Compound	System	Method	Remark	Result
reaction Rh(hfac)(CO)2(g) + 3 (CH3)2NNH2(g) → Rh(s) + 3 CH3NCH2(g) + 3 HCN(g) + 4 CO(g) + 1/2 H2(g) + 6 HF(g)	hfac: hexafluoroacetylacetonate	ωB97M-V with measured sublimation enthalpies	this method missed its lab check	ΔH_298K for the reaction 2.45 eV
the gas-phase dissociative ionization e⁻ + Pt(OH)2 → Pt(OH) + OH⁺ + 2 e⁻	-	B2GP-PLYP-D3(BJ)//ωB97X-D3(BJ)	not checked against measurements; a ground state's spin is unsure	0 K thermochemical threshold energy 16.38 eV
a shorted capacitor of tetragonal (P4mm) KNbO3 (001) between Au(001) electrodes	17 cation planes thick, ending in NbO2, fcc Au strained to fit the film, abrupt single-domain model	RPBE on r²SCAN+rVV10 geometries	not checked against measurements; sensitive to the k-mesh; carriers spilled into the film in r2SCAN+rVV10, so barriers and fields reflect a pinned band edge, not the interface	out-of-plane electric field Ez inside the film (negative if antiparallel to P) -0.1 MV/cm
gaseous Co(CO)(NO)(N2)	name: carbonyl(dinitrogen)(nitrosyl)cobalt	PBE0-D3(BJ)//ωB97X-D3(BJ)	not checked against measurements; the double hybrid and the other functionals disagree	EA_adiab 1.50 eV; anion VDE 1.78 eV
amorphous SiO2 with 4.1 OH per nm²	reaction O-H* + MoO2Cl2 → O-MoO2Cl* + HCl at a full inhibitor layer of tris(dimethylamino)(methyl)silane (bound by SiMe(NMe2)3 + H* → SiC5H15N2* + C2H7N; 1.4 per nm²), 1.45 nm² cell, gas at 10 Pa	transition-state theory on rev-vdW-DF2//r²SCAN+rVV10	not checked against measurements; one patch of a glass that a learned potential made; the slab has a lower form; with estimated vibrations	Arrhenius activation energy Ea with the adsorbed state as initial state, T = 400 °C 0.68 eV; log10 of the first-order rate constant for reaction of the adsorbed species, in s⁻¹, at 400 °C 8.2; log10 of the rate constant of the reverse reaction in s⁻¹ at 400 °C 12.4; base-10 logarithm of the reactive sticking coefficient, 400 °C -6.7
diamond cubic silicon	tin-vacancy complex, in its lowest form at each charge	HSE06	-	relaxation volume at charge +1, Fermi level at the top of the valence band -10.1 Å^3; relaxation volume of the defect with charge +1, electron chemical potential at the CBM -13.0 Å^3; biaxial strain coefficient of the defect formation energy ((001) plane, tensile positive), lowest value over all orientations, charge state +1, Fermi energy at the valence-band edge 57 meV/%; biaxial strain coefficient of the defect formation energy ((001) plane, tensile positive), highest value over all orientations, charge state +1, Fermi energy at the valence-band edge 88 meV/%; rate of change of the formation energy with uniaxial-stress tensile strain along [110], q = +1, Fermi energy at the valence band edge, lowest value over orientations -47 meV/%; max ∂E_form/∂ε for [110] uniaxial stress, tension positive, maximum taken over orientations, charge state q = +1, εF = VBM 101 meV/%
gas-phase dissociation MgMe(NH2) → MgMe + NH2	-	r²SCAN-D4//ωB97X-D3(BJ)	not checked against measurements	dissociation energy at 0 K 3.36 eV
reaction Al(C2H5)2(EtCp)* → Al(C2H5)(EtCp)* + C2H5* on Al-terminated RuAl(100)	-	harmonic transition-state theory on optB88-vdW//rev-vdW-DF2	the same calculation in rev-vdW-DF2 missed its lab check on barriers	log10 of the forward rate constant in s⁻¹ at 200 °C 6.1; log10 of the forward rate constant in s⁻¹ at 300 °C 7.4; log10 of the forward rate constant in s⁻¹ at 400 °C 8.4; log10 of the reverse rate constant in s⁻¹ at 300 °C, per site at unit coverages 7.2; log10 of the reaction probability per incident gas molecule at 300 °C 0.0